First-principles data

At the HSE12 level, the (0 0 1) facet of La2Ni3Si2 [C2/m] (5.9 Å film) shows a work function φ of 3.44 eV.
At the PBEsol level, the (11-20) facet of V4InC2Sb [P-6m2] (7.7 Å film) shows a work function φ of 4.13 eV.
At the PBEsol level, the (1 0 1) facet of CaFe2Si2 [I4/mmm] (3.6 Å film) shows a work function φ of 4.75 eV.
According to r2SCAN, the (1 1 0) facet of full-Heusler YPd2Sn (9.5 Å film) has a work function φ of 3.40 eV.
According to SG4, the (0 1 0) facet of ScAg2Zn [Cmcm] (10.2 Å film) has a work function φ of 3.38 eV.
According to r²SCAN+D3(BJ)-ATM, the (0001) facet of Ag3ZnIn3 [P6_3/mmc] (11.1 Å film) has a work function φ of 4.18 eV.
At the HSE06 level, the (0 0 1) facet of ScNb2O6 [P2_1/c] (5.7 Å film) shows a work function φ of 4.99 eV.
According to HSE06, the (10-10) facet of LaRuZn [P-62m] (12.0 Å film) has a work function φ of 2.82 eV.
At the SG4 level, a slab model of the (001) surface of NbV6Mo2 (about 9 Å thick (on the ordered crystal's own axes)) shows a work function φ of 3.65 eV.
According to HSE06, the (1 0 1) facet of MoPt [P4/mmm] (11.3 Å film) has a work function φ of 5.08 eV.
According to r2SCAN, the (001) surface of Mg3Zn9Al2 [Immm] (11.7 Å film) has a work function φ of 3.95 eV.
At the PBEsol level, the (1 1 0) facet of La8Zn [I4/mmm] (22.6 Å film) shows a work function φ of 2.96 eV.